Calculated properties

formula, symmetry, system, functional, ¹⁴N nuclear quadrupole coupling constant [MHz], Voronoi spin population of the atom [electrons]
β-silicon nitride, P6_3/m, "C_Si center, charge +1, spin 1/2, about Cs symmetry, nucleus: N with 2 Si at 1.72 to 1.73 Å, with the most spin", r2SCAN on HSE06 geometries, 4.83, 0.756